Q: What does ωB97M-V/SMD//B3LYP-D4 give for aqueous H3PO4 etching of the Hf–O bond of Hf(OH)3-OAl(OH)2(H2O) (cluster model of doped/mixed HfO2) (1 M etchant, 3 more waters treated explicitly, bond from the metal to the incoming group forms first) (remark: this method missed its lab check; includes the metal's uptake of water; the metal may hold too few waters; forms with a further bridge, which can be much lower, were left out)?
A: The electronic energy of the reactant complex relative to the separated reactants is -163.5 kJ/mol, the electronic energy of the first transition state relative to the separated reactants (Hf-O forms) is -158.7 kJ/mol, the electronic energy of the intermediate relative to the separated reactants (with the bond whole and a new group other than water on the metal) is -205.6 kJ/mol, the electronic energy of the second transition state relative to the separated reactants (Hf-O breaks) is -164.1 kJ/mol and the electronic energy of the product complex relative to the separated reactants is -192.8 kJ/mol.

Task: estimate the ωB97M-V/SMD//B3LYP-D4 result for the reaction SiF3-OSn(OH)3 + HF + H3O⁺ (aqueous Si–O cleavage, Sn silicate cluster model) (extra explicit H2O: 3, etchant: 1 mol/L, preassociated, mechanism: associative) (remark: this method missed its lab check; includes the metal's uptake of water; the metal may hold too few waters; forms with a further bridge, which can be much lower, were left out).
Answer: electronic energy of the reactant complex relative to the separated reactants -141.9 kJ/mol, electronic energy of the first transition state relative to the separated reactants (Si-F forms and H transfer) -123.2 kJ/mol, electronic energy of the first intermediate relative to the separated reactants (adduct) -159.6 kJ/mol, electronic energy of the second transition state relative to the separated reactants (H transfer) -133.3 kJ/mol, electronic energy of the second intermediate relative to the separated reactants (adduct) -146.4 kJ/mol and electronic energy of the third transition state relative to the separated reactants (Si-O forms) -134.5 kJ/mol

Task: estimate the ωB97M-V/SMD//B3LYP-D4 result for Si-H bond scission in Si(OSiH3)2(SiH3)-H by OH⁻ with N(CH3)4⁺ in aqueous solution (model of silicon's native oxide) (extra explicit H2O: 3, etchant: 1 mol/L, preassociated, mechanism: associative) (remark: this method missed its lab check).
Answer: electronic energy of the reactant complex relative to the separated reactants -38.8 kJ/mol, electronic energy of the first transition state relative to the separated reactants (Si-O forms and H transfer) -29.4 kJ/mol, electronic energy of the first intermediate relative to the separated reactants (adduct) -88.5 kJ/mol, electronic energy of the second transition state relative to the separated reactants (Si-H breaks) -51.9 kJ/mol, electronic energy of the second intermediate relative to the separated reactants (with the bond broken and a new group on the center) -53.1 kJ/mol and electronic energy of the third transition state relative to the separated reactants (H transfer) -53.5 kJ/mol

Task: estimate the ωB97M-V/SMD//B3LYP-D4 result for the ScCl2(H2O)-NHSc(OH)2(H2O) + H2O2(aq) Sc-N bond-cleavage step without O-O scission, on a cluster model of ScN (1 M etchant, 3 more waters treated explicitly, bond from the metal to the incoming group forms first) (remark: this method missed its lab check; includes the metal's uptake of water; the metal may hold too few waters; forms with a further bridge, which can be much lower, were left out).
Answer: electronic energy of the reactant complex relative to the separated reactants -165.3 kJ/mol, electronic energy of the first transition state relative to the separated reactants (Sc-O forms) -153.7 kJ/mol, electronic energy of the first intermediate relative to the separated reactants (with the bond whole and a new group other than water on the metal) -171.1 kJ/mol, electronic energy of the second transition state relative to the separated reactants (H transfer) -168.9 kJ/mol, electronic energy of the second intermediate relative to the separated reactants (with the bond whole and a new group other than water on the metal) -189.0 kJ/mol and electronic energy of the product complex relative to the separated reactants -240.8 kJ/mol

Q: What does ωB97M-V/SMD//B3LYP-D4 give for the splitting of the silicon model compound Si(SiH3)F2-SiH3 at the Si-Si bond by the HF2⁻ anion in water (explicit solvation by 6 further H2O, 1 mol dm⁻³ etchant, by an associative mechanism) (remark: this method missed its lab check)?
A: The electronic energy of the reactant complex relative to the separated reactants is -38.0 kJ/mol, the electronic energy of the first transition state relative to the separated reactants (Si-F forms) is -25.1 kJ/mol, the electronic energy of the first intermediate relative to the separated reactants (adduct) is -51.9 kJ/mol, the electronic energy of the second transition state relative to the separated reactants (Si-F forms and H transfer) is -26.2 kJ/mol, the electronic energy of the second intermediate relative to the separated reactants (adduct) is -49.0 kJ/mol and the electronic energy of the third intermediate relative to the separated reactants (with the bond broken and a new group on the center) is -29.5 kJ/mol.

Task: estimate the ωB97M-V/SMD//B3LYP-D4 result for the aqueous cleavage of the Si-O bond of Si-OH at a corner of the cage Si4O6, whose other corners bear H (a cluster model of SiO2) by OH⁻ (explicit solvation by 3 further H2O, 1 mol dm⁻³ etchant, by an associative mechanism) (remark: this method missed its lab check).
Answer: electronic energy of the reactant complex relative to the separated reactants -108.9 kJ/mol, electronic energy of the first transition state relative to the separated reactants (Si-O forms and 2 H transfers) -42.3 kJ/mol, electronic energy of the first intermediate relative to the separated reactants (adduct) -110.1 kJ/mol, electronic energy of the second transition state relative to the separated reactants (Si-O forms and 2 H transfers) -43.5 kJ/mol, electronic energy of the second intermediate relative to the separated reactants (adduct) -93.8 kJ/mol and electronic energy of the third transition state relative to the separated reactants (Si-O breaks) -88.5 kJ/mol

Task: estimate the ωB97M-V/SMD//B3LYP-D4 result for nucleophilic cleavage of the Si–Br bond in Si(SiH3)3–Br (a cluster model for Si following a halogen etch) by the F⁻ anion in aqueous media (no further explicit solvent waters, etchant at 1 M, direct pathway, no adduct) (remark: this method missed its lab check; with so few waters the separated reactants lie too high, so the etchant seems too reactive).
Answer: electronic energy of the reactant complex relative to the separated reactants -3.1 kJ/mol and electronic energy of the product complex relative to the separated reactants -154.8 kJ/mol

Q: What does ωB97M-V/SMD//B3LYP-D4 give for the oxidation of the Ge–Si bond in the SiGe cluster model GeH2(SiH3)-SiH3 by Br2 in aqueous solution (etchant conc. 1 M, single-step oxidation, 3 added explicit H₂O) (remark: this method missed its lab check)?
A: The electronic energy of the reactant complex relative to the separated reactants is 6.9 kJ/mol, the electronic energy of the transition state relative to the separated reactants (Ge-Br forms, Si-Br forms, Ge-Si breaks and Br-Br breaks) is 53.3 kJ/mol and the electronic energy of the product complex relative to the separated reactants is -321.4 kJ/mol.